{"formula": "non-crystalline In-Ga oxide of metal composition In:Ga = 1:5", "case": "O atom (bonded to 3 Ga; 2.91 Å from the defect) at an O vacancy (charge +2; the missing O was bonded to 1 In and 2 Ga; nearest metals Ga at 2.4 Å, Ga at 2.6 Å, In at 2.6 Å, In at 3.0 Å and Ga at 3.1 Å)", "xc": "LAK on r2SCAN geometries", "remark": "such values missed their lab check; a learned potential made the glass; includes a lasting rearrangement of the glass", "quadrupole coupling C_Q of ¹⁷O [MHz]": 5.77}
{"formula": "In-Ga-Zn oxide (amorphous, 1:3:6 metal atomic ratio)", "case": "O atom (bonded to 2 Ga and 1 Zn at 1.85 to 1.94 Å), defect-free, quenched sample 5", "xc": "r2SCAN with semicore states", "remark": "such values missed their lab check; a learned potential made the glass", "quadrupole coupling C_Q of ¹⁷O [MHz]": -3.80}
{"formula": "non-crystalline In-Zn oxide of metal composition In:Zn = 5:1", "case": "O atom (bonded to 4 In; 3.48 Å from the defect) at interstitial H (charge +1; as a hydroxyl; nearest metals In at 2.6 Å, In at 2.7 Å, In at 2.7 Å, In at 2.8 Å and In at 2.8 Å)", "xc": "DFT (r2SCAN)", "remark": "such values missed their lab check; a learned potential made the glass; the sign means little, as η is near 1", "quadrupole coupling C_Q of ¹⁷O [MHz]": -1.86, "field-gradient asymmetry η": 0.94}
{"formula": "In-Ga-Zn oxide (amorphous, 5:1:3 metal atomic ratio)", "case": "O atom (bonded to 3 In and 1 Zn; 3.09 Å from the defect) at interstitial H (charge -1; as H on metal; nearest metals Zn at 1.7 Å, Zn at 1.9 Å, In at 2.3 Å, Ga at 2.4 Å and Zn at 3.1 Å)", "xc": "LAK on r2SCAN geometries", "remark": "such values missed their lab check; a learned potential made the glass; usually not the lowest form at this charge", "quadrupole coupling C_Q of ¹⁷O [MHz]": 1.67}
{"formula": "In-Ga-Zn oxide (amorphous, 10:1:1 metal atomic ratio)", "case": "O atom (bonded to 3 In; 2.69 Å from the defect) at interstitial H (charge +1; as a hydroxyl; nearest metals In at 2.4 Å, In at 2.6 Å, In at 2.7 Å, In at 2.8 Å and In at 3.1 Å)", "xc": "DFT (r2SCAN)", "remark": "such values missed their lab check; a learned potential made the glass", "quadrupole coupling C_Q of ¹⁷O [MHz]": 4.35, "field-gradient asymmetry η": 0.47}
{"formula": "non-crystalline In-Zn oxide of metal composition In:Zn = 2:1", "case": "O atom (bonded to 4 In; 3.00 Å from the defect) at interstitial H (charge -1; as a hydroxyl; nearest metals In at 2.6 Å, In at 2.8 Å, In at 2.8 Å, In at 2.8 Å and In at 3.2 Å)", "xc": "LAK on r2SCAN geometries", "remark": "such values missed their lab check; a learned potential made the glass; it may ionize in a larger cell; metals trap two of the electrons, and in HSE06 such forms are almost never as stable as charge +1; includes a lasting rearrangement of the glass", "quadrupole coupling C_Q of ¹⁷O [MHz]": 1.78}
{"formula": "In-Ga-Zn oxide (amorphous, 3:2:1 metal atomic ratio)", "case": "O atom (bonded to 2 In and 1 Zn at 1.97 to 2.11 Å), defect-free, quenched sample 4", "xc": "r2SCAN with semicore states", "remark": "such values missed their lab check; a learned potential made the glass", "quadrupole coupling C_Q of ¹⁷O [MHz]": 4.48}
{"formula": "In-Ga-Zn oxide (amorphous, 5:1:6 metal atomic ratio)", "case": "O atom (bonded to 1 In, 1 Ga and 1 Zn; 2.89 Å from the defect) (the lower in coupling of 2 such) at an O vacancy (charge 0; the missing O was bonded to 4 Zn; nearest metals Zn at 1.6 Å, Zn at 1.6 Å, Zn at 1.7 Å, Zn at 2.1 Å and Ga at 3.5 Å)", "xc": "DFT (r2SCAN)", "remark": "such values missed their lab check; a learned potential made the glass", "quadrupole coupling C_Q of ¹⁷O [MHz]": 3.87, "field-gradient asymmetry η": 0.49}
{"formula": "In-Ga-Zn oxide (amorphous, 4:2:3 metal atomic ratio)", "case": "O atom (bonded to 1 In and 3 Zn; 2.94 Å from the defect) at an O vacancy (charge 0; the missing O was bonded to 1 In, 1 Ga and 2 Zn; nearest metals Ga at 1.5 Å, Zn at 1.7 Å, Zn at 2.1 Å, In at 2.4 Å and Zn at 3.4 Å)", "xc": "LAK on r2SCAN geometries", "remark": "such values missed their lab check; a learned potential made the glass", "quadrupole coupling C_Q of ¹⁷O [MHz]": 2.04}
{"formula": "In-Ga-Zn oxide (amorphous, 2:3:1 metal atomic ratio)", "case": "O atom (bonded to 1 In and 2 Ga; 3.90 Å from the defect) at an O vacancy (charge 0; the missing O was bonded to 2 In and 2 Ga; nearest metals In at 1.9 Å, Ga at 1.9 Å, Ga at 2.4 Å, In at 2.4 Å and In at 3.6 Å)", "xc": "DFT (r2SCAN)", "remark": "such values missed their lab check; a learned potential made the glass", "quadrupole coupling C_Q of ¹⁷O [MHz]": 5.75, "field-gradient asymmetry η": 0.68}
{"formula": "In-Ga-Zn oxide (amorphous, 1:4:1 metal atomic ratio)", "case": "O atom (bonded to 2 In and 2 Ga; to 1 In and 2 Ga without the defect; 2.80 Å from the defect) at an O vacancy holding one H (charge +1; as H on metal; the missing O was bonded to 1 In and 2 Ga; nearest metals Ga at 2.1 Å, In at 2.5 Å, Ga at 2.6 Å, Ga at 3.2 Å and Ga at 3.4 Å)", "xc": "HSE06 on r2SCAN geometries", "remark": "such values missed their lab check; a learned potential made the glass", "quadrupole coupling C_Q of ¹⁷O [MHz]": 2.37}
{"formula": "amorphous Ga-Zn oxide (Ga:Zn = 5:1)", "case": "O atom (bonded to 2 Ga; 3.63 Å from the defect) at an O vacancy (charge 0; the missing O was bonded to 3 Ga; nearest metals Ga at 1.5 Å, Ga at 1.6 Å, Ga at 2.1 Å, Ga at 3.6 Å and Ga at 3.7 Å)", "xc": "LAK on r2SCAN geometries", "remark": "such values missed their lab check; a learned potential made the glass", "quadrupole coupling C_Q of ¹⁷O [MHz]": 4.37}